- triclinic Li13 N12 Zn11 (P1, triclinic): r²SCAN bulk modulus B 123 GPa
- monoclinic Mn1 O16 Rb8 W3 (Pm, monoclinic): r2SCAN+U mass of O2 liberated in step 1 per unit mass of starting material 0.7 %
- triclinic Ga7 O48 Pd2 Sc23 (P1, triclinic): HSE06 crystal density 4.56 g/cm³
- alpha-germanium: r²SCAN bulk modulus B 71 GPa [experiment: bulk modulus = 77.2 GPa (isothermal)]
- tetragonal B1 Hf2 O8 P1 (I-4, tetragonal): r²SCAN bulk modulus B 267 GPa
- (10-13)-oriented hexagonal Ge1 In1 La2 Rb1 Te2 surface (P63/mmc, hexagonal): r2SCAN+rVV10 specific surface energy 0.6 J m-2
- monoclinic Mo1 O5 Ta1 (C2/m, monoclinic): r2SCAN+U crystal density 6.15 g/cm³, formation energy with respect to competing phases 45 meV atom⁻¹
- (110)-oriented cubic In2 Li1 Pt1 surface (Fm-3m, cubic): r2SCAN+rVV10 specific surface energy 0.9 J m-2